Computed values

K2PaSbO6 in P4/mmm
functional: r2SCAN
nearest-neighbour bond length d(Sb–O): 1.98 Å
nearest-neighbour bond length d(Pa–O): 2.10 Å
nearest-neighbour bond length d(K–O): 2.94 Å

SrAlF$_{6}$ in No. 225
functional: r2SCAN
nearest-neighbour bond length d(Al–F): 1.79 Å
nearest-neighbour bond length d(Sr–F): 2.41 Å

V10Ga6C in P-31m
functional: r2SCAN
nearest-neighbour bond length d(V–C): 2.07 Å
closest V–V contact distance: 2.44 Å
nearest-neighbour bond length d(V–Ga): 2.53 Å

BaCo$_{2}$Ga$_{6}$Al$_{3}$ in No. 191
functional: r2SCAN
nearest-neighbour bond length d(Co–Al): 2.26 Å
nearest-neighbour bond length d(Co–Ga): 2.55 Å
nearest-neighbour bond length d(Ba–Ga): 3.49 Å

Sr$_{2}$ScInSe$_{5}$ in No. 36
functional: r2SCAN+rVV10
nearest-neighbour bond length d(In–Se): 2.50 Å
nearest-neighbour bond length d(Sc–Se): 2.61 Å
nearest-neighbour bond length d(Sr–Se): 3.09 Å

Ti4VTe8 in R-3m
functional: r2SCAN+rVV10
nearest-neighbour bond length d(Ti–Te): 2.78 Å
nearest-neighbour bond length d(V–Te): 2.80 Å

La$_{2}$Ir$_{3}$PdGe$_{4}$ in No. 115
functional: r2SCAN
nearest-neighbour bond length d(Ir–Ge): 2.46 Å
nearest-neighbour bond length d(Pd–Ge): 2.54 Å
nearest-neighbour bond length d(La–Ge): 3.26 Å

KCeNbO$_{5}$ in No. 15
functional: r2SCAN
nearest-neighbour bond length d(Nb–O): 1.85 Å
nearest-neighbour bond length d(Ce–O): 2.11 Å
nearest-neighbour bond length d(K–O): 2.67 Å

Hf$_{2}$TiSi$_{2}$ in No. 127
functional: r2SCAN
closest Si–Si contact distance: 2.43 Å
nearest-neighbour bond length d(Hf–Si): 2.67 Å
nearest-neighbour bond length d(Ti–Si): 2.68 Å

Mg$_{2}$PdIn$_{2}$ in No. 141
functional: r2SCAN
nearest-neighbour bond length d(Mg–Pd): 2.71 Å
nearest-neighbour bond length d(Pd–In): 2.74 Å

CoSnAs in No. 14
functional: r2SCAN
nearest-neighbour bond length d(Co–As): 2.26 Å
nearest-neighbour bond length d(Co–Sn): 2.61 Å

Ti$_{5}$Ta$_{2}$FeCo$_{2}$ in No. 127
functional: r2SCAN
nearest-neighbour bond length d(Ti–Co): 2.38 Å
nearest-neighbour bond length d(Ti–Fe): 2.55 Å
nearest-neighbour bond length d(Ta–Co): 2.71 Å

NaAuGe in Imm2
functional: r2SCAN
closest Ge–Ge contact distance: 2.55 Å
nearest-neighbour bond length d(Au–Ge): 2.58 Å
nearest-neighbour bond length d(Na–Au): 3.01 Å
nearest-neighbour bond length d(Na–Ge): 3.08 Å

Bi$_{2}$IrS$_{4}$Br in No. 12
functional: r2SCAN+rVV10
nearest-neighbour bond length d(Ir–S): 2.39 Å
nearest-neighbour bond length d(Bi–S): 2.65 Å
nearest-neighbour bond length d(Bi–Br): 3.17 Å

Sr$_{2}$Ir$_{3}$PdGa$_{4}$ in No. 115
functional: r2SCAN
nearest-neighbour bond length d(Ir–Ga): 2.52 Å
nearest-neighbour bond length d(Pd–Ga): 2.52 Å
nearest-neighbour bond length d(Sr–Ga): 3.30 Å

LaRuB$_{4}$ in No. 55
functional: r2SCAN
closest B–B contact distance: 1.70 Å
nearest-neighbour bond length d(Ru–B): 2.30 Å
nearest-neighbour bond length d(La–B): 2.76 Å